Task: estimate the r2SCAN result for the (110) surface of Ta2MoO6 (space group C2/m) (ending in O over O and Ta).
Answer: surface energy 1.04 J/m²

Task: estimate the r2SCAN result for a (0001)-oriented surface of trigonal CaRu2O6 (space group P-31m, No. 162) (half a layer of Ca termination above 3 O).
Answer: surface energy 0.86 J/m²

Q: What does r2SCAN give for a (103)-oriented surface of tetragonal HoRh2Ge2 (space group I4/mmm, No. 139) (Rh termination above Ge)?
A: The surface energy is 1.32 J/m².

Task: estimate the r2SCAN result for a (110)-oriented surface of cubic Y3AlN (space group Pm-3m, No. 221) (half a layer of Y termination above YAlN).
Answer: surface energy 1.47 J/m²

Q: What does r2SCAN give for a (11-2)-oriented surface of monoclinic La5Nb2O12 (space group C2/m, No. 12) (O termination above NbO4)?
A: The surface energy is 0.70 J/m².

Task: estimate the r2SCAN result for the (111) surface of Co2GaAl (space group Fm-3m) (ending in half a plane of Al over Co).
Answer: surface energy 2.45 J/m²

Task: estimate the r2SCAN result for a (010)-oriented surface of orthorhombic Ba4InNbO8 (space group Cmmm, No. 65) (O termination above Ba2O).
Answer: surface energy 0.58 J/m²

Q: What does r2SCAN give for a (001)-oriented surface of monoclinic Sc3ZrO6 (space group P21/m, No. 11) (O termination above ScO)?
A: The surface energy is 1.86 J/m².

Task: estimate the r2SCAN result for a (110)-oriented surface of monoclinic Ca2Sb2O2Se3 (space group C2/m, No. 12) (Se termination above SbO).
Answer: surface energy 0.31 J/m²

Q: What does r2SCAN+U+rVV10 give for a (11-20)-oriented surface of hexagonal CsMnI3 (space group P63/mmc, No. 194) (half a layer of I termination above CsMnI)?
A: The surface energy is 0.20 J/m².

Q: What does r2SCAN give for a (001)-oriented surface of triclinic Zn3(BO3)2 (space group P-1, No. 2) (O termination above ZnB)?
A: The surface energy is 0.74 J/m².

Task: estimate the r2SCAN result for a (0001)-oriented surface of hexagonal ZrAgAl (space group P-6m2, No. 187) (half a layer of Zr termination above AgAl).
Answer: surface energy 1.69 J/m²

Q: What does r2SCAN+rVV10 give for a (010)-oriented surface of orthorhombic Ca2ScGaTe5 (space group Cmc21, No. 36) (ScTe termination above Te)?
A: The surface energy is 0.46 J/m².

Task: estimate the r2SCAN result for a (101)-oriented surface of tetragonal Ir2ZnB2 (space group I4/mmm, No. 139) (half a layer of Zn termination above B).
Answer: surface energy 2.11 J/m²

Q: What does r2SCAN give for a (100)-oriented surface of tetragonal Fe8Pt (space group I4/mmm, No. 139) (3 Fe termination above Fe2Pt)?
A: The surface energy is 2.48 J/m².

Q: What does r2SCAN give for a (110)-oriented surface of cubic V3Sn (space group Pm-3n, No. 223) (half a layer of Sn termination above 2 V)?
A: The surface energy is 2.13 J/m².

Task: estimate the r2SCAN+rVV10 result for the (001) surface of TlHgAsS3 (space group Cmce) (ending in Tl over AsS2).
Answer: surface energy 0.23 J/m²

Q: What does r2SCAN give for a (11-20)-oriented surface of rhombohedral InMo6S8 (space group R-3, No. 148) (S termination above S)?
A: The surface energy is 0.50 J/m².

Q: What does r2SCAN give for the (010) surface of 2-MnP4 (space group P-1) (ending in P over P and Mn)?
A: The surface energy is 1.03 J/m².

Q: What does r2SCAN give for a (101)-oriented surface of orthorhombic SrCu2O3 (space group Cmmm, No. 65) (SrCu2O3 termination above SrCu2O3)?
A: The surface energy is 0.94 J/m².

Q: What does r2SCAN give for a (100)-oriented surface of lacunar spinel GaV4Se8 (space group F-43m, No. 216) (4 Se termination above 2 V)?
A: The surface energy is 0.14 J/m².

Task: estimate the r2SCAN result for a (111)-oriented surface of cubic Pd3In7 (space group Im-3m, No. 229) (In termination above Pd3In3).
Answer: surface energy 0.83 J/m²

Q: What does r2SCAN give for a (1-11)-oriented surface of triclinic ordered TiGe0.125Si0.875 (space group P-1, No. 2) (4 Si termination above 4 Ti)?
A: The surface energy is 1.55 J/m².

Task: estimate the r2SCAN+rVV10 result for a (100)-oriented surface of triclinic Mn3Sb4(N2H4)2(OH)2S8 (space group P-1, No. 2) (SbH2S termination above H).
Answer: surface energy 0.24 J/m²

Task: estimate the r2SCAN result for the (001) surface of InRhO3 (space group Pnma) (ending in 2 O over O).
Answer: surface energy 1.65 J/m²

Q: What does r2SCAN give for a (001)-oriented surface of triclinic K2Mo2O7 (space group P-1, No. 2) (O termination above K)?
A: The surface energy is 0.25 J/m².

Q: What does r2SCAN+rVV10 give for a (111)-oriented surface of cubic Cs2GeCl6 (space group Fm-3m, No. 225) (Cs termination above 3 Cl)?
A: The surface energy is 0.17 J/m².

Q: What does r2SCAN+rVV10 give for a (110)-oriented surface of cubic La3AlO (space group Pm-3m, No. 221) (half a layer of La termination above LaAlO)?
A: The surface energy is 1.31 J/m².

Q: What does r2SCAN give for a (001)-oriented surface of eta-AuSn4 (space group Ccce, No. 68) (2 Sn termination above Au)?
A: The surface energy is 0.47 J/m².

Task: estimate the r2SCAN+rVV10 result for a (0001)-oriented surface of rhombohedral Ba3V2Se8 (space group R-3m, No. 166) (Ba termination above 3 Se).
Answer: surface energy 0.39 J/m²

Task: estimate the r2SCAN result for the (100) surface of Te2O5 (space group P21) (ending in O over O).
Answer: surface energy 0.74 J/m²

Task: estimate the r2SCAN+rVV10 result for a (011)-oriented surface of orthorhombic SrLaAuTe2S (space group Cmcm, No. 63) (Au (out of AuTe) termination above Te (out of AuTe) and S).
Answer: surface energy 0.53 J/m²